LiSrF$_3$ in Pm$\bar{3}$m by r²SCAN, of the electrons alone, at long wavelengths -> refractive index 1.527, birefringence 0.000
Ca$_5$Zr$_3$F$_{22}$ in P2$_1$2$_1$2 by DFT-r2SCAN -> density 4.06 g/cm³, energy above competing phases -23 meV/atom, cohesive energy 5.74 eV/atom
LaAs$_2$O$_4$I in Amm2 by r²SCAN+rVV10 -> volume 19 Å³/atom
LiHgB$_3$O$_6$ in P$\bar{1}$ by DFT-HSE06 (remark: without LO-TO splitting) -> highest zone-center phonon frequency 1575 cm-1